Cd5MgS5Te in P3m1 was studied in MACE-MPA-0 (machine-learned potential), where its lowest zone-centre optic mode frequency (negative when imaginary) equals 21.70 cm-1. Au4Ag2In3 in C2/m was studied in PBEsol, where its lowest zone-centre optic mode frequency (negative when imaginary) equals 33.02 cm-1. Within r2SCAN+D3(BJ), C7H10O5 in P1 (at a pressure of 2 GPa) is found to have a lowest zone-centre optic mode frequency (negative when imaginary) of 88.79 cm-1. Within SevenNet-0 (machine-learned potential), CSi7 in P-4m2 is found to have a lowest zone-centre optic mode frequency (negative when imaginary) of 127.3 cm-1. Within SevenNet-0 (machine-learned potential), Pd3CuIn2 in P3m1 is found to have a lowest zone-centre optic mode frequency (negative when imaginary) of 43.57 cm-1. Within SevenNet-l3i5 (machine-learned potential), BeMg3Se2Te2 in Pmm2 is found to have a lowest zone-centre optic mode frequency (negative when imaginary) of 45.45 cm-1. MgHg2SSe2 in Cmc2_1 was studied in PBEsol, where its lowest zone-centre optic mode frequency (negative when imaginary) equals 24.06 cm-1. WCo4Al in F-43m was studied in HSE03 (remark: doubtful: the cell isn't fully relaxed), where its lowest zone-centre optic mode frequency (negative when imaginary) equals -296.1 cm-1. Within PET-OMat-S (machine-learned potential), Co2Pt4Ni3 in C2/m is found to have a lowest zone-centre optic mode frequency (negative when imaginary) of 63.61 cm-1. Sr3Sc2O6 in I4/mmm was studied in MACE-MPA-0 (machine-learned potential), where its lowest zone-centre optic mode frequency (negative when imaginary) equals 54.38 cm-1. Within SevenNet-0 (machine-learned potential), GaGdO3 in Cmcm is found to have a lowest zone-centre optic mode frequency (negative when imaginary) of 73.82 cm-1. Within PET-OMat-S (machine-learned potential), ErPdAs in F-43m is found to have a lowest zone-centre optic mode frequency (negative when imaginary) of 140.9 cm-1. ZrV2C in Cmcm was studied in PET-OMat-S (machine-learned potential), where its lowest zone-centre optic mode frequency (negative when imaginary) equals 149.1 cm-1. willemite-type zinc orthogermanate (uniaxial strain ∥ [0001]: -1%) was studied in PET-OMAD-S+D3(BJ) (machine-learned potential), where its lowest zone-centre optic mode frequency (negative when imaginary) equals 55.82 cm-1. Within SevenNet-0 (machine-learned potential), SrZn2F6 in C2/m is found to have a lowest zone-centre optic mode frequency (negative when imaginary) of 73.51 cm-1. Within PET-OMat-S (machine-learned potential), Hf2Ni2SiGe3 in Amm2 is found to have a lowest zone-centre optic mode frequency (negative when imaginary) of 55.40 cm-1. Within PBEsol, FeCo3Pt in P2_1/m is found to have a lowest zone-centre optic mode frequency (negative when imaginary) of 108.3 cm-1. TaSnSe2 in P6_3/mmc was studied in PBEsol, where its lowest zone-centre optic mode frequency (negative when imaginary) equals 12.43 cm-1. NiFe6Ge6 in Immm was studied in MACE-MPA-0 (machine-learned potential), where its lowest zone-centre optic mode frequency (negative when imaginary) equals -143.8 cm-1. Within Stillinger-Weber (force field), Si in C2/m (+2.4% biaxial strain in the (010) plane) is found to have a lowest zone-centre optic mode frequency (negative when imaginary) of 120.0 cm-1. Nb2MoN3 in I4/mmm was studied in PET-OMat-S (machine-learned potential), where its lowest zone-centre optic mode frequency (negative when imaginary) equals -168.2 cm-1. HfZr3Pt4Pd8 in I4/mmm was studied in PET-OMat-S (machine-learned potential), where its lowest zone-centre optic mode frequency (negative when imaginary) equals 90.30 cm-1. CuAg in P2_1/m was studied in EAM (force field) (remark: doubtful), where its lowest zone-centre optic mode frequency (negative when imaginary) equals 78.31 cm-1. Hf3Te2Se in R32 was studied in optPBE-vdW, where its lowest zone-centre optic mode frequency (negative when imaginary) equals 85.36 cm-1. Within EAM (force field), Pd2Cu5 in C2/c is found to have a lowest zone-centre optic mode frequency (negative when imaginary) of 71.49 cm-1. Within SevenNet-0 (machine-learned potential), SrAu3Ni2 in P6/mmm is found to have a lowest zone-centre optic mode frequency (negative when imaginary) of 36.08 cm-1. Fe2Co3PtNi2 in Cmmm was studied in LDA, where its lowest zone-centre optic mode frequency (negative when imaginary) equals 128.0 cm-1. Cu3Co2PtNi2 in Fmmm was studied in PET-OMat-S (machine-learned potential), where its lowest zone-centre optic mode frequency (negative when imaginary) equals 73.83 cm-1. Within SevenNet-0 (machine-learned potential), TiIr2 in Cmcm (remark: doubtful: it relaxed to a cell whose proportions differ from the given one's by over 8%) is found to have a lowest zone-centre optic mode frequency (negative when imaginary) of 39.79 cm-1. Li2TaO3 in Immm was studied in MACE-MPA-0 (machine-learned potential), where its lowest zone-centre optic mode frequency (negative when imaginary) equals 164.6 cm-1. FePd3Cu in Cmcm was studied in EAM (force field), where its lowest zone-centre optic mode frequency (negative when imaginary) equals 86.95 cm-1. PbMgS2 in Pmmn was studied in PBEsol, where its lowest zone-centre optic mode frequency (negative when imaginary) equals -99.92 cm-1, its relative permittivity εr (electronic contribution, averaged over directions) equals 9.801 and its polarization-averaged long-wavelength refractive index equals 3.131.